First-principles data

SCAN run on Hf-Pd-Ag-Al compound HfPdAgAl in #216 finished: density of electronic states g(E) within roughly 0.2 eV on either side of the Fermi level = 0.372 states/eV per atom, Fermi velocity averaged over the Fermi surface = 5.601 10⁵ m/s
r²SCAN run on Nb-Ti compound Nb8Ti in #139, -2.4% equibiaxial strain in (100) finished: volume = 17.5 Å^3/atom
GGA-PBEsol run on Ag-In compound Ag5In2 in #2 finished: density ρ = 10.11 g/cm3, mean nearest-neighbor separation = 2.870 Å, unit-cell edge length a = 5.038 Å, b = 5.086 Å, unit-cell parameter c = 5.168 Å, In-site bond length averaged over the 12 nearest neighbours = 2.958 Å
PBEsol+D3(BJ) run on CuKCs4O2Te in #123 finished: calculated minimum direct band gap = 0.759 eV
r2SCAN+D3(BJ) run on MoW2S4Te2 in #8, uniaxial [010] strain of -2% finished: longest center-to-vertex distance in the Te coordination polyhedron = 2.724 Å, average strain perpendicular to the loading direction = 0.423 %
PET-OMat-S (machine-learned potential) run on sodium indium tin fluoride (NaInSnF6) in #149 (remark: without LO-TO splitting) finished: ω_max(Γ) = 503 cm⁻¹
GGA-PBEsol run on Al-Pt-Cu compound Al3PtCu4 in #10 finished: E_f = -0.32 eV atom⁻¹
SevenNet-0 (machine-learned potential) run on zirconium nickel palladium silicide (ZrNiPdSi2) in #119 finished: elastic stiffness constant C44 = 54.89 GPa, Poisson's ratio (Hill) = 0.384, v_L (polycrystal) = 5.840 km s⁻¹, shear sound speed (polycrystalline) = 2.535 km s⁻¹, Debye temperature from elastic constants = 346.0 K
WC run on nickel mercury fluoride (NiHgF6) in #148 finished: calculated minimum direct band gap = 1.234 eV
LDA (VWN) run on TaMoCo4Al2 in P4/mmm finished: density of electronic states g(E) within roughly 0.2 eV on either side of the Fermi level = 0.917 states/eV per atom, spin polarization ratio near the Fermi energy = -28.93 %, largest atomic spin magnetic moment = 0.852 Bohr magnetons
mBEEF run on CdAl4Sb4Se in R3m finished: m_h* (harmonic average over directions) = 0.242 m₀
HSE run on TaNb7N4 in P3m1 finished: calculated band gap = 0.00 eV
r²SCAN run on cadmium lead selenide (CdPb4Se5) in #139 finished: E_f = -0.66 eV atom⁻¹
rev-vdW-DF2 run on scandium indium selenide (ScInSe3) in #160, in the unit cell of YInSe3 finished: calculated minimum direct band gap = 0.672 eV
r²SCAN run on Ge2Sn7C3 in #8 finished: average Sn-site bond length (first coordination sphere) = 2.602 Å
MS2 run on lead niobium oxide (Pb3Nb2O8) in #166 finished: m_h* (harmonic average over directions) = 0.898 m₀